Simulation summary

DFT-PBEsol gives LiZnPSe4 (I-4) a frequency of the lowest Γ-point optical mode (negative values denote imaginary frequencies) of 46.83 cm-1, a relative permittivity εr (electronic contribution, averaged over directions) of 6.319 and a long-wavelength index of refraction (isotropic average) of 2.514.